Computed values

harmonic transition-state theory on RPBE//rev-vdW-DF2 predicts that the elementary step Mo(C₆H₆)₂* → Mo(C₆H₆)* + C₆H₆* on Mo(110) at an O precoverage of 4.6 nm⁻² (1.75 nm² cell) (remark: the path may rise further; any barrier to entering the layer is left out; only an estimate, as no saddle converged; may be too fast, as any rise to the separated fragments isn't counted) has a log10 of the reaction probability per collision from the gas (300 °C, if the layer doesn't block it) of -11.2.